When Ge-Ge bond cleavage by F⁻ in the germanium cluster model Ge(GeH₃)₃-GeH₃ in water (explicit solvation by 3 extra waters, 1 molar etchant, direct channel, not via an adduct) is calculated with ωB97M-V/SMD//B3LYP-D4 (remark: this method missed its lab check; in ωB97M-V/SMD it lies below a neighboring minimum, so is no barrier from that side), the Gibbs energy of the first transition state relative to the separated reactants (Ge-F forms and Ge-Ge breaks, 25 °C) is 143.9 kJ/mol. We ran r2SCAN-D4/SMD//B3LYP-D4 on the aqueous cleavage of the Si-H bond of SiH-H on an edge of a ten-atom cage cut from silicon and capped with H, as on a (100) face (a cluster model of silicon) by HF2⁻ (extra explicit waters: 3, etchant: 1 M, mechanism: associative) (remark: this method missed its lab check; a structure keeps a stray imaginary mode; the vibrations don't confirm a saddle) and found that its Gibbs energy of the first transition state relative to the separated reactants (Si-F forms, 25 °C) is 107.7 kJ/mol. We ran LC-ωPBE-D3(BJ)/SMD//B3LYP-D4 on the Br₂-induced oxidation in water of the Ga–P linkage in a Ga(OH)₂(H₂O)–PH₂ cluster representing GaP (explicit solvation by 3 extra waters, 1 molar etchant, oxidation in more than one elementary step) (remark: this method missed its lab check; no saddle was found, so a constrained structure stands in for it; in ωB97M-V/SMD it lies below a neighboring minimum, so is no barrier from that side; includes the metal's uptake of water; the metal may hold too few waters) and found that its Gibbs energy of the first transition state relative to the separated reactants (P-Br forms and Br-Br breaks, 25 °C) is 4.7 kJ/mol. We ran PBE0-D3(BJ)/SMD//B3LYP-D4 on Ge–Sn bond cleavage in GeH₃-SnH₃ (a cluster model of GeSn) by HF₂⁻ in aqueous solution (explicit solvation by 3 extra waters, 1 molar etchant, direct channel, not via an adduct) (remark: this method missed its lab check; no saddle was found, so a constrained structure stands in for it) and found that its Gibbs energy of the first transition state relative to the separated reactants (Ge-F forms and Ge-Sn breaks, 25 °C) is 122.8 kJ/mol and its Gibbs energy of the second transition state relative to the separated reactants (Ge-O forms, 25 °C) is 122.9 kJ/mol. When Ge–Si bond cleavage in Ge(SiH₃)(OH)₂-SiH₃ (a cluster model of SiGe) by H₃PO₄ in aqueous solution (explicit solvation by 3 extra waters, 1 molar etchant, direct channel, not via an adduct) is calculated with r2SCAN-D4/SMD//B3LYP-D4 (remark: this method missed its lab check; no saddle was found, so a constrained structure stands in for it), the Gibbs energy of the first transition state relative to the separated reactants (Ge-O forms, Ge-Si breaks and H transfer, 25 °C) is 146.5 kJ/mol. We ran r2SCAN-D4/SMD//B3LYP-D4 on SiH₃-F + H₃O⁺(aq) (acid hydrolysis, Si–F cleavage) (extra explicit waters: 3, etchant: 1 M, mechanism: associative) (remark: this method missed its lab check; no saddle was found, so a constrained structure stands in for it; probably too high, as the hydronium must stay beside the bond) and found that its Gibbs energy of the first transition state relative to the separated reactants (Si-O forms, 25 °C) is 50.7 kJ/mol. When the aqueous oxidation of the Si-C bond of Si(OSiH3)3-CH3 (a cluster model of a low-k organosilicate) by peracetic acid (explicit solvation by 3 extra waters, 1 molar etchant, oxidation in more than one elementary step) is calculated with PBE0-D3(BJ)/SMD//B3LYP-D4 (remark: this method missed its lab check; in ωB97M-V/SMD it lies below a neighboring minimum, so is no barrier from that side), the Gibbs energy of the first transition state relative to the separated reactants (Si-O forms and 3 H transfers, 25 °C) is 92.3 kJ/mol. When the aqueous cleavage of the Ge-Ge bond of GeH2(GeH3)-GeH3 (a cluster model of germanium) by HF2⁻ with NH4⁺ (3 further explicit waters, etchant at 1 mol/L, its parts already together, direct path with no adduct) is calculated with ωB97M-V/C-PCM//B3LYP-D4 (remark: this method missed its lab check; no saddle was found, so a constrained structure stands in for it; in ωB97M-V/SMD it lies below a neighboring minimum, so is no barrier from that side), the Gibbs energy of the first transition state relative to the separated reactants (Ge-F forms, Ge-Ge breaks and H transfer, 25 °C) is 159.6 kJ/mol and the Gibbs energy of the second transition state relative to the separated reactants (Ge-F forms, 25 °C) is 161.4 kJ/mol. We ran r2SCAN-D4/SMD//B3LYP-D4 on the aqueous oxidation of the Ge-Ge bond of GeHF2-GeH3 (a cluster model of germanium) by HO2⁻ (3 further explicit waters, etchant at 1 mol/L, multistep oxidation) (remark: this method missed its lab check; no saddle was found, so a constrained structure stands in for it; in ωB97M-V/SMD it lies below a neighboring minimum, so is no barrier from that side) and found that its Gibbs energy of the first transition state relative to the separated reactants (Ge-O forms, 25 °C) is 18.9 kJ/mol. We ran LC-ωPBE-D3(BJ)/SMD//B3LYP-D4 on the oxidative attack of H₂O₂ on the Si–Si bond of SiH₂(OH)–Si(OH)₃ (a cluster representing silicon) in water (explicit solvation by 3 extra waters, 1 molar etchant, oxidation in more than one elementary step) (remark: this method missed its lab check; in ωB97M-V/SMD it lies below a neighboring minimum, so is no barrier from that side) and found that its Gibbs energy of the first transition state relative to the separated reactants (Si-O forms and 2 H transfers, 25 °C) is 74.2 kJ/mol. When the cleavage of the Si–H bond in the Si(GeH₃)F₂–H cluster model of SiGe by HF₂⁻ in aqueous solution (extra explicit waters: 3, etchant: 1 M, mechanism: associative) is calculated with ωB97M-V/C-PCM//B3LYP-D4 (remark: this method missed its lab check; in ωB97M-V/SMD it lies below a neighboring minimum, so is no barrier from that side), the Gibbs energy of the first transition state relative to the separated reactants (Si-F forms, 25 °C) is 20.5 kJ/mol. We ran LC-ωPBE-D3(BJ)/SMD//B3LYP-D4 on the aqueous oxidation of the Si-H bond of Si(OSiH3)(SiH3)2-H (a cluster model of silicon's native oxide) by HO2⁻ (explicit solvation by 3 extra waters, 1 molar etchant, oxidation in more than one elementary step) (remark: this method missed its lab check; no saddle was found, so a constrained structure stands in for it) and found that its Gibbs energy of the first transition state relative to the separated reactants (Si-O forms, 25 °C) is 27.3 kJ/mol. We ran ωB97M-V/C-PCM//B3LYP-D4 on the wet-chemical oxidation of the Ge-Ge bond in a Ge(GeH₃)₃-GeH₃ cluster representing germanium by aqueous HO₂⁻ (explicit solvation by 3 extra waters, 1 molar etchant, oxidation in more than one elementary step) (remark: this method missed its lab check; no saddle was found, so a constrained structure stands in for it) and found that its Gibbs energy of the first transition state relative to the separated reactants (Ge-O forms and Ge-Ge breaks, 25 °C) is 56.2 kJ/mol. We ran r2SCAN-D4/SMD//B3LYP-D4 on Si-O bond breaking by F⁻ (aqueous, SiO_xN_y cluster model Si(OSiH₃)₂(NH₂)-OSiH₃) (extra explicit waters: 3, etchant: 1 M, mechanism: associative) (remark: this method missed its lab check; in ωB97M-V/SMD it lies below a neighboring minimum, so is no barrier from that side) and found that its Gibbs energy of the first transition state relative to the separated reactants (Si-F forms, 25 °C) is 31.2 kJ/mol. We ran PBE0-D3(BJ)/SMD//B3LYP-D4 on the aqueous oxidation of the Si-H bond of Si(OSiH3)3-H (a cluster model of silicon's native oxide) by H2O2 with HCl (3 extra explicit H2O, preassociated etchant at 1 mol/L, multistep oxidation) (remark: this method missed its lab check; in ωB97M-V/SMD it lies below a neighboring minimum, so is no barrier from that side) and found that its Gibbs energy of the first transition state relative to the separated reactants (Si-O forms and H transfer, 25 °C) is 82.5 kJ/mol. We ran ωB97M-V/SMD//B3LYP-D4 on the aqueous cleavage of the Si-N bond of SiF3-N(SiH3)2 (a cluster model of silicon nitride) by F⁻ with NH4⁺ (3 further explicit waters, etchant at 1 mol/L, its parts already together, associative path) (remark: this method missed its lab check; no saddle was found, so a constrained structure stands in for it; in ωB97M-V/SMD it lies below a neighboring minimum, so is no barrier from that side) and found that its Gibbs energy of the first transition state relative to the separated reactants (Si-F forms, 25 °C) is 26.3 kJ/mol. We ran r2SCAN-D4/SMD//B3LYP-D4 on the aqueous cleavage of the Si-C bond of SiF3-CH2SiH3 (a cluster model of SiC or SiCO) by OH⁻ (3 further explicit waters, etchant at 1 mol/L, associative path) (remark: this method missed its lab check; no saddle was found, so a constrained structure stands in for it) and found that its Gibbs energy of the first transition state relative to the separated reactants (Si-O forms and H transfer, 25 °C) is 33.7 kJ/mol. When the aqueous cleavage of the Si-O bond of SiF3-OSiH3 (a cluster model of SiO2) by H2PO4⁻ (3 further explicit waters, etchant at 1 mol/L, associative path) is calculated with LC-ωPBE-D3(BJ)/SMD//B3LYP-D4 (remark: this method missed its lab check; no saddle was found, so a constrained structure stands in for it), the Gibbs energy of the first transition state relative to the separated reactants (Si-O forms, 25 °C) is 24.6 kJ/mol. We ran ωB97M-V/C-PCM//B3LYP-D4 on the aqueous cleavage of the B-F bond of [B(OH)F2-F]⁻ by water (3 further explicit waters, in pure water, dissociative path) (remark: this method missed its lab check; no saddle was found, so a constrained structure stands in for it) and found that its Gibbs energy of the first transition state relative to the separated reactants (B-F breaks, 25 °C) is 95.3 kJ/mol. We ran ωB97M-V/SMD//B3LYP-D4 on the aqueous oxidation of the Si-C bond of Si(OH)3-CH2SiH3 (a cluster model of SiC or SiCO) by H2O2 with F⁻ (3 extra explicit H2O, preassociated etchant at 1 mol/L, multistep oxidation) (remark: this method missed its lab check; in ωB97M-V/SMD it lies below a neighboring minimum, so is no barrier from that side) and found that its Gibbs energy of the first transition state relative to the separated reactants (Si-O forms and H transfer, 25 °C) is 64.6 kJ/mol. When the breaking of the silicon-silicon bond in SiH₂F-SiH₃ (a molecular model of silicon) by liquid water (3 additional explicit water molecules, pure water, associative mechanism) is calculated with LC-ωPBE-D3(BJ)/SMD//B3LYP-D4 (remark: this method missed its lab check; in ωB97M-V/SMD it lies below a neighboring minimum, so is no barrier from that side), the Gibbs energy of the first transition state relative to the separated reactants (Si-O forms and 2 H transfers, 25 °C) is 57.6 kJ/mol. When Si-H bond breaking in SiHF₂-H (etch species: HF₂⁻, solvent: water) (extra explicit waters: 3, etchant: 1 M, mechanism: associative) is calculated with DLPNO-CCSD(T)/CBS//B3LYP-D4 plus ωB97M-V/SMD solvation (remark: this method missed its lab check; no saddle was found, so a constrained structure stands in for it; in ωB97M-V/SMD it lies below a neighboring minimum, so is no barrier from that side), the Gibbs energy of the first transition state relative to the separated reactants (Si-F forms, 25 °C) is 27.2 kJ/mol. When the aqueous oxidation of the Ge-Si bond of Ge(OSiH3)3-SiH3 (a cluster model of SiGe under its native oxide) by HO2⁻ (3 further explicit waters, etchant at 1 mol/L, multistep oxidation) is calculated with PBE0-D3(BJ)/SMD//B3LYP-D4 (remark: this method missed its lab check; the vibrations don't confirm a saddle), the Gibbs energy of the first transition state relative to the separated reactants (Ge-O forms, 25 °C) is 27.2 kJ/mol. We ran r2SCAN-D4/SMD//B3LYP-D4 on the aqueous cleavage of the Ge-Si bond of GeF3-SiH3 (a cluster model of SiGe) by F⁻ (3 further explicit waters, etchant at 1 mol/L, associative path) (remark: this method missed its lab check; no saddle was found, so a constrained structure stands in for it; in ωB97M-V/SMD it lies below a neighboring minimum, so is no barrier from that side) and found that its Gibbs energy of the first transition state relative to the separated reactants (Ge-F forms, 25 °C) is 31.9 kJ/mol. We ran r2SCAN-D4/SMD//B3LYP-D4 on the HF pathway for Si–O cleavage of the SiO_xN_y model cluster SiF₃-OSi(NH₂)₃ in water (extra explicit waters: 3, etchant: 1 M, mechanism: associative) (remark: this method missed its lab check; no saddle was found, so a constrained structure stands in for it; in ωB97M-V/SMD it lies below a neighboring minimum, so is no barrier from that side) and found that its Gibbs energy of the first transition state relative to the separated reactants (Si-O forms, 25 °C) is 2.9 kJ/mol. We ran r2SCAN-D4/SMD//B3LYP-D4 on the breaking of the silicon-silicon bond in Si(OH)₃-SiH₃ (a molecular model of silicon) by liquid water (2 additional explicit water molecules, pure water, associative mechanism) (remark: this method missed its lab check; in ωB97M-V/SMD it lies below a neighboring minimum, so is no barrier from that side) and found that its Gibbs energy of the first transition state relative to the separated reactants (Si-O forms and 2 H transfers, 25 °C) is 78.2 kJ/mol, its Gibbs energy of the second transition state relative to the separated reactants (H transfer, 25 °C) is 76.8 kJ/mol and its Gibbs energy of the fourth transition state relative to the separated reactants (H transfer, 25 °C) is 66.5 kJ/mol. We ran ωB97M-V/SMD//B3LYP-D4 on the aqueous oxidation of the Si-Si bond of SiF-Si at a corner of a ten-atom cage cut from silicon and capped with H, as on a (111) face (a cluster model of silicon) by peracetic acid (3 further explicit waters, etchant at 1 mol/L, multistep oxidation) (remark: this method missed its lab check; in ωB97M-V/SMD it lies below a neighboring minimum, so is no barrier from that side) and found that its Gibbs energy of the first transition state relative to the separated reactants (Si-O forms and H transfer, 25 °C) is 68.1 kJ/mol. When Si–C bond oxidation by H₂O₂ in aqueous solution for the Si(OH)₃-CH₃ cluster model of low-k organosilicate glass (explicit solvation by 3 extra waters, 1 molar etchant, oxidation in more than one elementary step) is calculated with ωB97M-V/C-PCM//B3LYP-D4 (remark: this method missed its lab check; in ωB97M-V/SMD it lies below a neighboring minimum, so is no barrier from that side), the Gibbs energy of the first transition state relative to the separated reactants (Si-O forms and 2 H transfers, 25 °C) is 105.0 kJ/mol. We ran PBE0-D3(BJ)/SMD//B3LYP-D4 on the aqueous cleavage of the Si-Si bond of SiF-Si at a corner of a ten-atom cage cut from silicon and capped with H, as on a (111) face (a cluster model of silicon) by F⁻ (3 further explicit waters, etchant at 1 mol/L, associative path) (remark: this method missed its lab check; in ωB97M-V/SMD it lies below a neighboring minimum, so is no barrier from that side) and found that its Gibbs energy of the first transition state relative to the separated reactants (Si-F forms, 25 °C) is 39.3 kJ/mol. We ran LC-ωPBE-D3(BJ)/SMD//B3LYP-D4 on the aqueous cleavage of the Si-Ge bond of SiH2(OH)-GeH3 (a cluster model of SiGe) by F⁻ (3 further explicit waters, etchant at 1 mol/L, associative path) (remark: this method missed its lab check; no saddle was found, so a constrained structure stands in for it) and found that its Gibbs energy of the first transition state relative to the separated reactants (Si-F forms, 25 °C) is 49.6 kJ/mol. When the hydrolysis of the Ge-Ge bond in GeF₃-GeH₃ (a cluster model of germanium) in aqueous solution (3 additional explicit water molecules, pure water, associative mechanism) is calculated with LC-ωPBE-D3(BJ)/SMD//B3LYP-D4 (remark: this method missed its lab check; no saddle was found, so a constrained structure stands in for it), the Gibbs energy of the first transition state relative to the separated reactants (Ge-O forms, 25 °C) is 31.1 kJ/mol. When the reaction of aqueous HF with Ge(SiH₃)₂F-H (a cluster model of SiGe) that breaks the Ge-H bond (extra explicit waters: 3, etchant: 1 M, mechanism: associative) is calculated with ωB97M-V/SMD//B3LYP-D4 (remark: this method missed its lab check; in ωB97M-V/SMD it lies below a neighboring minimum, so is no barrier from that side), the Gibbs energy of the first transition state relative to the separated reactants (Ge-F forms and H transfer, 25 °C) is 36.2 kJ/mol.